Calculated properties

| compound | symmetry | system | theory | Abbe number |
|---|---|---|---|---|
| NaTl2LuF6 | C2/m | gap: HSE06, wavelength: 589, thickness: 500 | an independent-particle absorption spectrum (r2SCAN, shifted to HSE06's gap) | 37.1 |
| cubic BaF<sub>2</sub> | Fm-3m | gap: HSE06, wavelength: 220, thickness: 500 | an independent-particle absorption spectrum (r2SCAN, shifted to HSE06's gap) | 91.1 |
| CsTlHfO3 | Cmcm | gap: HSE06, wavelength: 589, thickness: 500 | an independent-particle absorption spectrum (r2SCAN, shifted to HSE06's gap) | 25.6 |
| monoclinic LuSb3F12 | Cm | gap: HSE06, wavelength: 589, thickness: 500 | an independent-particle absorption spectrum (r2SCAN+D3, shifted to HSE06's gap) | 42.7 |
| EuSO<sub>4</sub> | I4<sub>1</sub>/a | gap: HSE06, wavelength: 589, thickness: 500 | an independent-particle absorption spectrum (r2SCAN+rVV10, shifted to HSE06's gap) | 41.0 |
| LiAlS<sub>2</sub> | I-42d | gap: HSE06, wavelength: 589, thickness: 500 | an independent-particle absorption spectrum (r2SCAN+rVV10, shifted to HSE06's gap) | 27.7 |
| β-CdC<sub>2</sub>O<sub>4</sub> | - | gap: HSE06, wavelength: 589, thickness: 500 | an independent-particle absorption spectrum (r2SCAN, shifted to HSE06's gap) | 45.7 |
| Li2Sn3O7 | C2/m | gap: HSE06, wavelength: 589, thickness: 500 | an independent-particle absorption spectrum (r2SCAN+rVV10, shifted to HSE06's gap) | 37.8 |
| HgZn<sub>2</sub>Cl<sub>6</sub> | C2/m | gap: HSE06, wavelength: 589, thickness: 500 | an independent-particle absorption spectrum (r2SCAN+rVV10, shifted to HSE06's gap) | 31.2 |
| Cs<sub>2</sub>LaIO<sub>6</sub> | Fm-3m | gap: HSE06, wavelength: 589, thickness: 500 | an independent-particle absorption spectrum (r2SCAN+rVV10, shifted to HSE06's gap) | 39.4 |
| monoclinic Dy<sub>2</sub>O<sub>3</sub> | - | gap: HSE06, wavelength: 589, thickness: 500 | an independent-particle absorption spectrum (PBE, shifted to HSE06's gap) | 46.1 |
| Hf<sub>7</sub>O<sub>8</sub>N<sub>4</sub> | P1 | gap: HSE06, wavelength: 589, thickness: 500 | an independent-particle absorption spectrum (r2SCAN+rVV10, shifted to HSE06's gap) | 31.4 |
| rhombohedral BiAlO3 | R3c | gap: HSE06, wavelength: 589, thickness: 500 | an independent-particle absorption spectrum (r2SCAN+D4, shifted to HSE06's gap) | 23.3 |
| Li<sub>2</sub>ZnSiS<sub>4</sub> | Pc | gap: HSE06, wavelength: 1030, thickness: 500 | an independent-particle absorption spectrum (r2SCAN+rVV10, shifted to HSE06's gap) | 25.4 |
| LiAgF<sub>4</sub> | C2/m | gap: HSE06, wavelength: 589, thickness: 500 | an independent-particle absorption spectrum (r2SCAN, shifted to HSE06's gap) | 14.3 |
| double perovskite La<sub>2</sub>ZnPtO<sub>6</sub> | - | gap: HSE06, wavelength: 589, thickness: 500 | an independent-particle absorption spectrum (r2SCAN, shifted to HSE06's gap) | 21.4 |
| As2O3 | Fdd2 | gap: HSE06, wavelength: 589, thickness: 500 | an independent-particle absorption spectrum (r2SCAN+D4, shifted to HSE06's gap) | 31.1 |
| BaB<sub>2</sub>O<sub>3</sub>F<sub>2</sub> | P31m | gap: HSE06, wavelength: 589, thickness: 500 | an independent-particle absorption spectrum (r2SCAN, shifted to HSE06's gap) | 96.7 |
| tetragonal HfO<sub>2</sub> | - | gap: HSE06, wavelength: 589, thickness: 500 | an independent-particle absorption spectrum (r2SCAN, shifted to HSE06's gap) | 50.1 |
| Li<sub>2</sub>ZnBO<sub>2</sub>(BO<sub>3</sub>) | Cmc2<sub>1</sub> | gap: HSE06, wavelength: 589, thickness: 500 | an independent-particle absorption spectrum (r2SCAN, shifted to HSE06's gap) | 63.3 |
| scheelite-type NaReO<sub>4</sub> | - | gap: G0W0, wavelength: 589, thickness: 500 | an independent-particle absorption spectrum (r2SCAN, shifted to G0W0's gap) | 42.3 |
| BeCO<sub>3</sub> | Ama2 | gap: HSE06, wavelength: 589, thickness: 500 | an independent-particle absorption spectrum (r2SCAN, shifted to HSE06's gap) | 73.5 |